Simulation summary

## amorphous InGaZnO4, O atom (bonded to 2 In and 1 Ga; 3.02 Å from the defect) at an O vacancy holding one H (charge -1; as H on metal; the missing O was bonded to 2 Ga and 1 Zn; nearest metals Ga at 1.6 Å, Zn at 1.6 Å, Ga at 1.9 Å, Zn at 3.6 Å and Ga at 3.8 Å)
HSE06 on r2SCAN geometries results
remark: such values missed their lab check; a learned potential made the glass; metals trap two of the electrons, and in HSE06 such forms are almost never as stable as charge +1; includes a lasting rearrangement of the glass
quadrupole coupling C_Q of ¹⁷O: 4.59 MHz